## Ca3Zr2SnN6 in C2/m
HSE06 results
high-frequency dielectric constant: 7.10
optical index n: 2.66
birefringence δ: 0.304
sub-gap reflectivity R: 0.206
electronic polarizability volume: 25.5 Å³ per formula unit

## Rb3P6N11 in P4_132, No. 213
r²SCAN results
per-axis rms displacement of Rb atoms from equilibrium at 298 K: 0.138 Å
per-axis rms displacement of P atoms from equilibrium at 298 K: 0.062 Å
per-axis rms displacement of N atoms from equilibrium at 298 K: 0.078 Å